Relaxed structures from a DFT study of F at the coincidence interface of Ru(0001) with Si-terminated 3C-SiC(111)

They can include metastable forms and reference structures, such as a clean host or a free molecule. Learned potentials proposed many of the starting structures, and made any amorphous part.

A periodic cell (C36FRu83Si36), relaxed in r2SCAN with the first 30 atoms held:
156
Lattice="8.1126 4.6838 0 -8.1126 4.6838 0 0 0 25.0647" pbc="T T T"
Si 0.049 0.054 21.236
Si -2.673 1.611 21.236
Si 2.736 1.611 21.236
Si -5.365 3.158 21.236
Si 0.044 3.159 21.236
Si 5.453 3.158 21.236
Si -2.655 4.737 21.236
Si 2.754 4.737 21.236
Si 0.032 6.295 21.236
C 0.943 1.608 21.711
C -1.761 6.291 21.711
C 3.647 6.291 21.711
C -1.761 3.169 21.886
C 3.648 3.169 21.886
C -4.466 4.73 21.921
C 0.943 4.73 21.921
C 6.351 4.73 21.921
C 0.943 7.853 21.886
Ru -1.768 1.61 23.75
Ru 0.943 1.608 23.803
Ru -5.817 3.943 23.75
Ru -0.408 3.943 23.75
Ru 5 3.943 23.75
Ru -3.108 3.953 23.75
Ru 2.301 3.953 23.75
Ru -4.472 6.295 23.75
Ru -1.761 6.291 23.803
Ru 0.937 6.294 23.75
Ru 3.647 6.291 23.803
Ru -0.404 8.637 23.75
Ru -3.104 2.398 0.767
Ru -0.419 2.393 0.771
Ru 2.306 2.395 0.767
Ru -7.165 4.719 0.768
Ru -4.465 4.731 0.776
Ru -1.76 4.718 0.768
Ru 0.944 4.731 0.779
Ru 3.65 4.719 0.771
Ru 6.352 4.731 0.78
Ru -3.125 7.075 0.768
Ru -0.399 7.079 0.77
Ru 2.286 7.078 0.768
Ru -1.762 1.609 2.898
Ru 0.946 1.606 2.917
Ru -5.816 3.948 2.908
Ru -0.41 3.949 2.9
Ru 4.999 3.947 2.899
Ru -3.111 3.952 2.905
Ru 2.297 3.95 2.898
Ru -4.465 6.291 2.906
Ru -1.763 6.29 2.918
Ru 0.944 6.293 2.899
Ru 3.648 6.295 2.917
Ru -0.406 8.635 2.897
Ru -3.103 2.391 5.048
Ru -0.408 2.389 5.037
Ru 2.303 2.395 5.048
Ru -7.172 4.722 5.048
Ru -1.758 4.722 5.049
Ru 3.647 4.73 5.037
Ru -3.118 7.078 5.049
Ru -0.406 7.072 5.036
Ru 2.287 7.075 5.048
Ru -4.465 4.73 5.079
Ru 0.943 4.73 5.054
Ru 6.352 4.73 5.053
Ru -1.747 1.612 7.182
Ru 0.95 1.606 7.205
Ru -5.881 3.92 7.178
Ru -3.054 3.91 7.176
Ru -0.414 3.95 7.188
Ru 2.3 3.944 7.187
Ru 4.99 3.959 7.183
Ru -1.764 6.289 7.204
Ru 0.948 6.298 7.188
Ru 3.648 6.298 7.204
Ru -4.457 6.362 7.177
Ru -0.41 8.62 7.183
F -4.465 4.73 8.57
Ru -3.096 2.333 9.335
Ru -0.405 2.396 9.32
Ru 2.271 2.401 9.34
Ru -7.225 4.744 9.337
Ru -1.737 4.745 9.34
Ru 0.945 4.731 9.278
Ru 3.64 4.729 9.32
Ru 6.353 4.731 9.282
Ru 2.298 7.044 9.341
Ru -3.073 7.115 9.336
Ru -0.404 7.065 9.32
Ru -5.688 3.971 11.302
Ru -3.193 4.049 11.301
Ru -4.511 6.174 11.303
Ru -1.792 1.583 11.377
Ru -0.367 3.936 11.377
Ru 5.039 3.937 11.377
Ru 2.288 3.991 11.377
Ru 0.912 6.264 11.377
Ru -0.416 8.673 11.377
Ru 0.945 1.607 11.512
Ru -1.761 6.292 11.511
Ru 3.649 6.293 11.512
Si 2.812 1.628 13.628
Si -5.418 3.217 13.628
Si -2.679 4.662 13.628
Si 0.003 0.001 13.67
Si -2.605 1.597 13.669
Si 0.022 3.222 13.665
Si 5.429 3.224 13.67
Si 2.708 4.687 13.665
Si 0.097 6.281 13.665
C 0.95 1.61 14.193
C -1.764 6.284 14.192
C 3.641 6.297 14.192
C -4.466 4.73 14.326
C -1.759 3.166 14.354
C 3.648 3.173 14.355
C 0.942 4.73 14.382
C 6.351 4.73 14.385
C 0.939 7.852 14.355
Si 0.947 1.608 16.161
Si -1.76 3.169 16.218
Si 3.646 3.17 16.218
Si -4.466 4.73 16.202
Si 0.943 4.73 16.235
Si 6.351 4.73 16.236
Si -1.764 6.288 16.161
Si 3.645 6.295 16.161
Si 0.942 7.851 16.218
C -0.843 1.61 16.823
C -3.571 3.159 16.814
C 1.839 3.155 16.825
C -6.274 4.741 16.814
C -0.869 4.741 16.825
C 4.538 4.744 16.823
C -3.552 6.29 16.814
C 1.858 6.294 16.825
C -0.866 7.837 16.823
Si -0.848 1.609 18.716
Si -3.57 3.161 18.711
Si 1.84 3.159 18.717
Si -6.272 4.739 18.712
Si -0.867 4.739 18.717
Si 4.541 4.739 18.716
Si -3.555 6.29 18.712
Si 1.855 6.293 18.717
Si -0.864 7.842 18.716
C 0.031 0.031 19.331
C -2.644 1.606 19.331
C 2.765 1.605 19.332
C -5.374 3.187 19.332
C 0.034 3.187 19.334
C 5.442 3.186 19.331
C -2.675 4.715 19.332
C 2.734 4.715 19.334
C 0.061 6.289 19.334

A slab (C36FRu84Si36, net moment 7.7 μB), relaxed in r2SCAN with the first 30 atoms held:
157
Lattice="8.1126 4.6838 0 -8.1126 4.6838 0 0 0 35.72" pbc="T T F"
Si 0.049 0.054 14.022
Si -2.673 1.611 14.022
Si 2.736 1.611 14.022
Si -5.365 3.158 14.022
Si 0.044 3.159 14.022
Si 5.453 3.158 14.022
Si -2.655 4.737 14.022
Si 2.754 4.737 14.022
Si 0.032 6.295 14.022
C 0.943 1.608 14.496
C -1.761 6.291 14.496
C 3.647 6.291 14.496
C -1.761 3.169 14.671
C 3.648 3.169 14.671
C -4.466 4.73 14.707
C 0.943 4.73 14.707
C 6.351 4.73 14.707
C 0.943 7.853 14.671
Ru -1.768 1.61 16.535
Ru -5.817 3.943 16.535
Ru -0.408 3.943 16.535
Ru 5 3.943 16.535
Ru -3.108 3.953 16.535
Ru 2.301 3.953 16.535
Ru -4.472 6.295 16.535
Ru 0.937 6.294 16.535
Ru -0.404 8.637 16.535
Ru 0.943 1.608 16.589
Ru -1.761 6.291 16.589
Ru 3.647 6.291 16.589
F 0.04 3.174 4.902
Si 0.04 0.045 6.498
Si -2.661 1.607 6.498
Si 2.748 1.608 6.498
Si -5.367 3.17 6.498
Si 0.041 3.17 6.503
Si 5.45 3.17 6.498
Si -2.663 4.73 6.498
Si 2.746 4.729 6.498
Si 0.042 6.292 6.498
C 0.936 1.62 7.082
C -1.746 3.169 7.087
C 3.648 3.169 7.094
C -4.466 4.73 7.096
C 0.936 4.718 7.088
C 6.351 4.729 7.095
C -1.762 6.292 7.088
C 3.647 6.292 7.089
C 0.944 7.853 7.095
Si 0.943 1.607 8.989
Si -1.761 3.169 8.995
Si 3.647 3.169 8.999
Si -4.465 4.731 8.999
Si 0.943 4.73 8.996
Si 6.351 4.73 9
Si -1.761 6.292 8.993
Si 3.647 6.291 8.992
Si 0.943 7.853 8.998
C -0.856 1.608 9.606
C -3.564 3.165 9.603
C 1.843 3.165 9.606
C -6.271 4.735 9.604
C -0.862 4.734 9.606
C 4.546 4.733 9.606
C -3.56 6.292 9.606
C 1.848 6.291 9.603
C -0.861 7.849 9.606
Si -0.856 1.608 11.506
Si -3.565 3.166 11.505
Si 1.843 3.166 11.506
Si -6.27 4.734 11.505
Si -0.862 4.733 11.506
Si 4.547 4.733 11.506
Si -3.56 6.292 11.506
Si 1.848 6.291 11.505
Si -0.861 7.849 11.506
C 0.032 0.034 12.114
C -2.647 1.606 12.114
C 2.761 1.605 12.114
C -5.372 3.183 12.111
C 0.036 3.184 12.114
C 5.444 3.183 12.114
C -2.672 4.718 12.114
C 2.736 4.718 12.114
C 0.057 6.289 12.114
Ru -3.103 2.396 18.617
Ru -0.419 2.393 18.618
Ru 2.306 2.396 18.617
Ru -7.166 4.719 18.618
Ru -4.464 4.732 18.62
Ru -1.757 4.719 18.618
Ru 0.944 4.731 18.62
Ru 3.651 4.719 18.618
Ru 6.353 4.731 18.62
Ru -3.123 7.077 18.618
Ru -0.399 7.08 18.617
Ru 2.286 7.077 18.617
Ru -1.758 1.609 20.745
Ru -5.816 3.951 20.746
Ru -3.111 3.951 20.745
Ru -0.408 3.951 20.746
Ru 2.297 3.951 20.745
Ru 5.001 3.951 20.746
Ru -4.462 6.293 20.745
Ru 0.946 6.293 20.745
Ru -0.407 8.634 20.745
Ru 0.945 1.609 20.759
Ru -1.759 6.293 20.759
Ru 3.649 6.293 20.759
Ru -3.107 2.391 22.89
Ru -0.409 2.392 22.89
Ru 2.301 2.391 22.89
Ru -7.167 4.728 22.89
Ru -4.463 4.732 22.895
Ru -1.759 4.728 22.89
Ru 0.946 4.732 22.895
Ru 3.65 4.728 22.89
Ru 6.354 4.732 22.895
Ru -3.113 7.076 22.89
Ru -0.403 7.075 22.89
Ru 2.295 7.075 22.89
Ru -1.757 1.611 25.027
Ru 0.947 1.61 25.026
Ru -5.813 3.952 25.027
Ru -3.108 3.952 25.027
Ru -0.405 3.952 25.027
Ru 2.301 3.952 25.027
Ru 5.003 3.952 25.027
Ru -4.461 6.295 25.027
Ru -1.757 6.294 25.026
Ru 0.948 6.295 25.027
Ru 3.651 6.294 25.026
Ru -0.404 8.636 25.027
Ru -3.106 2.392 27.163
Ru -0.402 2.393 27.163
Ru 2.302 2.392 27.163
Ru -7.163 4.734 27.163
Ru -4.458 4.734 27.165
Ru -1.754 4.734 27.163
Ru 0.951 4.734 27.165
Ru 3.654 4.734 27.163
Ru 6.359 4.734 27.165
Ru -3.106 7.076 27.163
Ru -0.402 7.076 27.163
Ru 2.302 7.076 27.163
Ru -1.753 1.613 29.209
Ru 0.951 1.612 29.211
Ru -5.81 3.954 29.209
Ru -3.105 3.953 29.209
Ru -0.402 3.954 29.209
Ru 2.304 3.953 29.209
Ru 5.006 3.954 29.209
Ru -4.457 6.297 29.209
Ru -1.754 6.296 29.211
Ru 0.951 6.297 29.209
Ru 3.655 6.296 29.211
Ru -0.401 8.637 29.209

A slab (C36FRu84Si36, net moment 8.7 μB), relaxed in r2SCAN with the first 30 atoms held:
157
Lattice="8.1126 4.6838 0 -8.1126 4.6838 0 0 0 35.72" pbc="T T F"
Si 0.049 0.054 14.022
Si -2.673 1.611 14.022
Si 2.736 1.611 14.022
Si -5.365 3.158 14.022
Si 0.044 3.159 14.022
Si 5.453 3.158 14.022
Si -2.655 4.737 14.022
Si 2.754 4.737 14.022
Si 0.032 6.295 14.022
C 0.943 1.608 14.496
C -1.761 6.291 14.496
C 3.647 6.291 14.496
C -1.761 3.169 14.671
C 3.648 3.169 14.671
C -4.466 4.73 14.707
C 0.943 4.73 14.707
C 6.351 4.73 14.707
C 0.943 7.853 14.671
Ru -1.768 1.61 16.535
Ru -5.817 3.943 16.535
Ru -0.408 3.943 16.535
Ru 5 3.943 16.535
Ru -3.108 3.953 16.535
Ru 2.301 3.953 16.535
Ru -4.472 6.295 16.535
Ru 0.937 6.294 16.535
Ru -0.404 8.637 16.535
Ru 0.943 1.608 16.589
Ru -1.761 6.291 16.589
Ru 3.647 6.291 16.589
Si 0.041 0.045 6.497
Si -2.661 1.607 6.497
Si 2.747 1.607 6.497
Si -5.367 3.17 6.497
Si 0.041 3.17 6.497
Si 5.45 3.17 6.497
Si -2.663 4.729 6.497
Si 2.745 4.729 6.497
Si 0.043 6.291 6.497
C 0.943 1.608 7.087
C -1.761 3.169 7.093
C 3.647 3.169 7.093
C -4.465 4.73 7.094
C 0.943 4.73 7.094
C 6.352 4.73 7.094
C -1.761 6.292 7.087
C 3.647 6.291 7.087
C 0.943 7.853 7.093
Si 0.943 1.608 8.992
Si -1.761 3.169 8.998
Si 3.647 3.169 8.998
Si -4.465 4.73 8.999
Si 0.943 4.73 8.999
Si 6.352 4.73 8.999
Si -1.761 6.291 8.992
Si 3.647 6.291 8.992
Si 0.943 7.853 8.998
C -0.856 1.608 9.606
C -3.565 3.165 9.606
C 1.843 3.165 9.606
C -6.27 4.733 9.606
C -0.862 4.733 9.606
C 4.546 4.733 9.606
C -3.56 6.292 9.606
C 1.849 6.292 9.606
C -0.861 7.849 9.606
Si -0.856 1.608 11.506
Si -3.565 3.166 11.506
Si 1.843 3.166 11.506
Si -6.27 4.733 11.506
Si -0.862 4.733 11.506
Si 4.547 4.733 11.506
Si -3.56 6.292 11.506
Si 1.848 6.292 11.506
Si -0.861 7.849 11.506
C 0.032 0.034 12.114
C -2.647 1.605 12.114
C 2.762 1.605 12.114
C -5.372 3.183 12.114
C 0.036 3.184 12.114
C 5.444 3.183 12.114
C -2.672 4.718 12.114
C 2.736 4.718 12.114
C 0.057 6.289 12.114
Ru -3.107 2.393 18.617
Ru -0.422 2.391 18.617
Ru 2.301 2.394 18.617
Ru -7.17 4.717 18.618
Ru -4.469 4.729 18.621
Ru -1.762 4.717 18.618
Ru 0.939 4.729 18.621
Ru 3.646 4.717 18.617
Ru 6.349 4.729 18.621
Ru -3.127 7.074 18.617
Ru -0.403 7.078 18.617
Ru 2.281 7.074 18.618
Ru -1.767 1.604 20.745
Ru -5.826 3.945 20.746
Ru -3.12 3.945 20.745
Ru -0.418 3.945 20.746
Ru 2.288 3.945 20.745
Ru 4.991 3.945 20.746
Ru -4.472 6.288 20.745
Ru 0.936 6.288 20.745
Ru -0.416 8.629 20.745
Ru 0.934 1.603 20.762
Ru -1.768 6.287 20.762
Ru 3.639 6.289 20.762
Ru -3.122 2.384 22.89
Ru -0.424 2.384 22.89
Ru 2.288 2.384 22.888
Ru -7.182 4.72 22.89
Ru -4.477 4.725 22.895
Ru -1.773 4.72 22.89
Ru 0.932 4.723 22.895
Ru 3.635 4.719 22.888
Ru 6.339 4.723 22.895
Ru -3.129 7.068 22.888
Ru -0.417 7.067 22.89
Ru 2.28 7.068 22.89
Ru -1.778 1.598 25.023
Ru 0.928 1.599 25.027
Ru -5.831 3.944 25.024
Ru -3.128 3.944 25.023
Ru -0.42 3.941 25.024
Ru 2.28 3.943 25.031
Ru 4.987 3.943 25.031
Ru -4.48 6.282 25.031
Ru -1.776 6.284 25.027
Ru 0.93 6.282 25.023
Ru 3.633 6.283 25.027
Ru -0.426 8.625 25.023
Ru -3.127 2.383 27.163
Ru -0.427 2.379 27.163
Ru 2.274 2.376 27.155
Ru -7.187 4.719 27.163
Ru -4.48 4.721 27.181
Ru -1.774 4.719 27.163
Ru 0.927 4.722 27.181
Ru 3.632 4.728 27.155
Ru 6.338 4.723 27.181
Ru -3.122 7.061 27.155
Ru -0.421 7.063 27.163
Ru 2.279 7.068 27.163
Ru -1.778 1.617 29.21
Ru 0.899 1.583 29.202
Ru -5.851 3.932 29.211
Ru -3.112 3.931 29.21
Ru -0.442 3.93 29.211
Ru 2.293 3.932 29.21
Ru 4.968 3.932 29.211
Ru -4.482 6.299 29.21
Ru -1.75 6.267 29.203
Ru 0.928 6.302 29.21
Ru 3.631 6.314 29.202
Ru -0.41 8.614 29.21
F 3.633 3.161 30.854

A slab (C36FRu83Si36, net moment 7.7 μB), relaxed in r2SCAN with the first 30 atoms held:
156
Lattice="8.1126 4.6838 0 -8.1126 4.6838 0 0 0 35.72" pbc="T T F"
Si 0.049 0.054 14.022
Si -2.673 1.611 14.022
Si 2.736 1.611 14.022
Si -5.365 3.158 14.022
Si 0.044 3.159 14.022
Si 5.453 3.158 14.022
Si -2.655 4.737 14.022
Si 2.754 4.737 14.022
Si 0.032 6.295 14.022
C 0.943 1.608 14.496
C -1.761 6.291 14.496
C 3.647 6.291 14.496
C -1.761 3.169 14.671
C 3.648 3.169 14.671
C -4.466 4.73 14.707
C 0.943 4.73 14.707
C 6.351 4.73 14.707
C 0.943 7.853 14.671
Ru -1.768 1.61 16.535
Ru -5.817 3.943 16.535
Ru -0.408 3.943 16.535
Ru 5 3.943 16.535
Ru -3.108 3.953 16.535
Ru 2.301 3.953 16.535
Ru -4.472 6.295 16.535
Ru 0.937 6.294 16.535
Ru -0.404 8.637 16.535
Ru 0.943 1.608 16.589
Ru -1.761 6.291 16.589
Ru 3.647 6.291 16.589
F 0.04 3.174 4.902
Si 0.04 0.045 6.498
Si -2.661 1.606 6.498
Si 2.748 1.608 6.498
Si -5.367 3.17 6.498
Si 0.041 3.17 6.503
Si 5.45 3.17 6.498
Si -2.663 4.73 6.498
Si 2.746 4.729 6.498
Si 0.042 6.292 6.498
C 0.936 1.62 7.082
C -1.747 3.169 7.087
C 3.648 3.169 7.094
C -4.466 4.73 7.096
C 0.936 4.718 7.088
C 6.351 4.729 7.095
C -1.762 6.292 7.088
C 3.647 6.292 7.089
C 0.944 7.853 7.095
Si 0.943 1.607 8.989
Si -1.761 3.169 8.995
Si 3.647 3.169 8.999
Si -4.465 4.73 8.999
Si 0.943 4.73 8.996
Si 6.351 4.73 9
Si -1.761 6.292 8.993
Si 3.648 6.291 8.992
Si 0.943 7.853 8.998
C -0.856 1.608 9.606
C -3.564 3.165 9.603
C 1.843 3.165 9.606
C -6.271 4.735 9.604
C -0.862 4.734 9.606
C 4.546 4.733 9.606
C -3.56 6.292 9.606
C 1.848 6.291 9.603
C -0.861 7.849 9.606
Si -0.856 1.608 11.506
Si -3.565 3.165 11.505
Si 1.843 3.166 11.506
Si -6.27 4.734 11.505
Si -0.862 4.733 11.506
Si 4.547 4.733 11.506
Si -3.56 6.292 11.506
Si 1.848 6.291 11.505
Si -0.861 7.849 11.506
C 0.032 0.034 12.114
C -2.647 1.605 12.114
C 2.761 1.605 12.114
C -5.372 3.183 12.111
C 0.036 3.184 12.114
C 5.444 3.183 12.114
C -2.672 4.718 12.114
C 2.736 4.718 12.114
C 0.058 6.289 12.114
Ru -3.104 2.396 18.617
Ru -0.42 2.393 18.614
Ru 2.304 2.397 18.618
Ru -7.167 4.718 18.618
Ru -4.466 4.731 18.621
Ru -1.758 4.718 18.614
Ru 0.941 4.729 18.617
Ru 3.65 4.719 18.618
Ru 6.351 4.73 18.621
Ru -3.124 7.076 18.618
Ru -0.399 7.079 18.618
Ru 2.285 7.076 18.618
Ru -1.759 1.609 20.743
Ru -5.818 3.949 20.743
Ru -3.112 3.949 20.742
Ru 4.999 3.949 20.743
Ru 2.295 3.95 20.743
Ru -4.465 6.293 20.748
Ru 0.944 6.291 20.743
Ru -0.408 8.632 20.748
Ru 0.943 1.608 20.757
Ru -0.41 3.949 20.759
Ru -1.761 6.29 20.757
Ru 3.649 6.292 20.762
Ru -3.11 2.39 22.903
Ru -0.413 2.389 22.887
Ru 2.296 2.389 22.903
Ru -7.17 4.725 22.887
Ru -4.469 4.728 22.892
Ru -1.763 4.726 22.887
Ru 0.942 4.729 22.892
Ru 3.648 4.726 22.887
Ru 6.348 4.728 22.892
Ru -3.117 7.074 22.887
Ru -0.407 7.072 22.903
Ru 2.292 7.075 22.887
Ru -1.75 1.61 25.024
Ru 0.932 1.61 25.023
Ru -5.818 3.948 25.018
Ru -0.41 3.948 25.031
Ru 4.999 3.948 25.018
Ru -3.105 3.957 25.024
Ru 2.287 3.957 25.025
Ru -4.467 6.291 25.03
Ru -1.764 6.279 25.023
Ru 0.946 6.279 25.024
Ru 3.648 6.291 25.029
Ru -0.409 8.631 25.03
Ru -3.097 2.397 27.152
Ru -0.408 2.43 27.171
Ru 2.282 2.397 27.152
Ru -7.167 4.72 27.157
Ru -4.473 4.735 27.16
Ru -1.725 4.709 27.171
Ru 0.907 4.709 27.174
Ru 3.659 4.735 27.157
Ru 6.352 4.72 27.16
Ru -3.12 7.078 27.157
Ru -0.408 7.055 27.152
Ru 2.306 7.079 27.156
Ru -1.761 1.565 29.184
Ru 0.943 1.567 29.186
Ru 5 3.949 29.196
Ru -5.817 3.95 29.196
Ru -3.149 3.969 29.184
Ru 2.334 3.969 29.184
Ru -4.475 6.298 29.204
Ru -1.796 6.311 29.186
Ru 0.981 6.314 29.184
Ru 3.659 6.298 29.207
Ru -0.408 8.619 29.204

A slab (C36FRu84Si36, net moment 8.7 μB), relaxed in r2SCAN with the first 30 atoms held:
157
Lattice="8.1126 4.6838 0 -8.1126 4.6838 0 0 0 35.72" pbc="T T F"
Si 0.049 0.054 14.022
Si -2.673 1.611 14.022
Si 2.736 1.611 14.022
Si -5.365 3.158 14.022
Si 0.044 3.159 14.022
Si 5.453 3.158 14.022
Si -2.655 4.737 14.022
Si 2.754 4.737 14.022
Si 0.032 6.295 14.022
C 0.943 1.608 14.496
C -1.761 6.291 14.496
C 3.647 6.291 14.496
C -1.761 3.169 14.671
C 3.648 3.169 14.671
C -4.466 4.73 14.707
C 0.943 4.73 14.707
C 6.351 4.73 14.707
C 0.943 7.853 14.671
Ru -1.768 1.61 16.535
Ru -5.817 3.943 16.535
Ru -0.408 3.943 16.535
Ru 5 3.943 16.535
Ru -3.108 3.953 16.535
Ru 2.301 3.953 16.535
Ru -4.472 6.295 16.535
Ru 0.937 6.294 16.535
Ru -0.404 8.637 16.535
Ru 0.943 1.608 16.589
Ru -1.761 6.291 16.589
Ru 3.647 6.291 16.589
Si 0.041 0.045 6.496
Si -2.661 1.607 6.496
Si 2.747 1.607 6.496
Si -5.367 3.17 6.496
Si 0.041 3.17 6.496
Si 5.45 3.17 6.496
Si -2.663 4.729 6.496
Si 2.745 4.729 6.496
Si 0.043 6.291 6.496
C 0.943 1.607 7.087
C -1.761 3.169 7.092
C 3.647 3.169 7.092
C -4.465 4.73 7.093
C 0.943 4.73 7.093
C 6.351 4.73 7.093
C -1.761 6.291 7.087
C 3.647 6.291 7.087
C 0.943 7.853 7.092
Si 0.943 1.608 8.992
Si -1.761 3.169 8.998
Si 3.647 3.169 8.998
Si -4.465 4.73 8.999
Si 0.943 4.73 8.999
Si 6.351 4.73 8.999
Si -1.761 6.291 8.992
Si 3.647 6.291 8.992
Si 0.943 7.853 8.998
C -0.856 1.608 9.605
C -3.565 3.165 9.605
C 1.843 3.165 9.605
C -6.271 4.733 9.606
C -0.862 4.733 9.605
C 4.546 4.733 9.605
C -3.56 6.292 9.605
C 1.849 6.292 9.605
C -0.861 7.849 9.605
Si -0.856 1.608 11.506
Si -3.565 3.165 11.505
Si 1.843 3.166 11.506
Si -6.27 4.733 11.506
Si -0.862 4.733 11.506
Si 4.547 4.733 11.506
Si -3.56 6.292 11.506
Si 1.848 6.292 11.506
Si -0.861 7.849 11.506
C 0.032 0.034 12.114
C -2.647 1.605 12.114
C 2.761 1.605 12.114
C -5.373 3.183 12.114
C 0.036 3.183 12.114
C 5.444 3.183 12.114
C -2.672 4.718 12.114
C 2.736 4.718 12.114
C 0.057 6.289 12.114
Ru -3.103 2.396 18.617
Ru -0.419 2.393 18.617
Ru 2.306 2.396 18.616
Ru -7.166 4.719 18.618
Ru -4.464 4.732 18.62
Ru -1.758 4.719 18.618
Ru 0.944 4.732 18.619
Ru 3.651 4.719 18.619
Ru 6.352 4.732 18.62
Ru -3.123 7.077 18.618
Ru -0.399 7.08 18.617
Ru 2.285 7.077 18.618
Ru -1.76 1.608 20.748
Ru -5.817 3.95 20.746
Ru -3.112 3.949 20.745
Ru -0.408 3.95 20.746
Ru 2.296 3.95 20.744
Ru 5 3.95 20.746
Ru -4.462 6.292 20.748
Ru 0.945 6.293 20.748
Ru -0.408 8.634 20.745
Ru 0.944 1.609 20.759
Ru -1.76 6.292 20.759
Ru 3.648 6.292 20.759
Ru -3.109 2.39 22.889
Ru -0.409 2.391 22.889
Ru 2.298 2.391 22.889
Ru -7.168 4.729 22.89
Ru -4.464 4.731 22.895
Ru -1.759 4.727 22.89
Ru 0.944 4.729 22.894
Ru 3.647 4.727 22.889
Ru 6.352 4.73 22.895
Ru -3.115 7.074 22.889
Ru -0.405 7.074 22.889
Ru 2.294 7.075 22.89
Ru -1.759 1.609 25.027
Ru 0.945 1.606 25.03
Ru -5.816 3.953 25.024
Ru -3.106 3.95 25.023
Ru -0.41 3.952 25.032
Ru 2.301 3.952 25.031
Ru 4.998 3.95 25.023
Ru -4.463 6.293 25.027
Ru -1.757 6.29 25.022
Ru 0.945 6.293 25.028
Ru 3.648 6.289 25.021
Ru -0.404 8.637 25.023
Ru -3.112 2.388 27.163
Ru -0.411 2.386 27.154
Ru 2.306 2.386 27.154
Ru -7.165 4.73 27.179
Ru -4.457 4.73 27.166
Ru -1.758 4.733 27.179
Ru 0.948 4.739 27.157
Ru 3.653 4.733 27.179
Ru 6.353 4.73 27.166
Ru -3.105 7.073 27.163
Ru -0.405 7.077 27.163
Ru 2.301 7.078 27.163
Ru -1.784 1.595 29.2
Ru 0.947 1.627 29.212
Ru -5.795 3.943 29.211
Ru -3.124 3.94 29.211
Ru -0.389 3.941 29.21
Ru 2.285 3.941 29.21
Ru 5.019 3.942 29.211
Ru -4.432 6.279 29.2
Ru -1.755 6.313 29.213
Ru 0.949 6.326 29.2
Ru 3.652 6.313 29.213
Ru -0.421 8.624 29.211
F 0.944 3.176 30.857
